Simulation summary

- wurtzite GaN in P63mc, Tc on Ga's site, charge +2, spin 1, about C3v symmetry, nucleus: Ga with 4 N at 1.92 to 2.04 Å, 3.21 Å from the atom with the most spin, mean of 3 alike: HSE06 e²qQ/h for ⁶⁹Ga 31.7 MHz, asymmetry of the EFG tensor 0.22, atomic spin population (Voronoi partitioning) 0.012 electrons, atomic s spin population ρ_s (PAW sphere) 0.004 electrons, p-projected spin magnetization within the atom's PAW sphere 0.009 electrons, N_d↑ − N_d↓ in the atom's PAW sphere 0.002 electrons
- beta-Ga2O3 in C2/m, Re on Ga's site, charge +2, spin 1, on the Ga site with 6 O at a mean 2.00 Å, about C1 symmetry, nucleus: Ga with 6 O at 1.90 to 2.18 Å, 3.14 Å from the atom with the most spin: DD-PBE0 on HSE06 geometries e²qQ/h for ⁶⁹Ga 12.5 MHz, atomic spin population (Voronoi partitioning) 0.011 electrons